First-principles data

1. LiSe (space group P$\bar{1}$, no. 2): BEEF-vdW volume per atom 22 A^3/atom